When a (010) slab of Ba2AlAs (≈8-Å-thick layer with the outermost Al substituted by Ga, indices in the ordered crystal's lattice basis) is calculated with DFT (PBE), the electronic density of states near the Fermi level (within about 0.2 eV) is 0.988 states/eV per atom.

We ran SCAN on TiHfNbC3 (P3m1) and found that its electronic density of states near the Fermi level (within about 0.4 eV) is 0.239 states/eV per atom.

When PdPt3(111) surface (Pm-3m) (9.1 Å slab) is calculated with DFT (PBEsol), the electronic density of states near the Fermi level (within about 0.2 eV) is 1.994 states/eV per atom.

We ran DFT (PBEsol) on In3Ga3Sb2As4(010) surface (Cm) (6.4 Å slab) and found that its specific surface energy is 0.58 J/m2.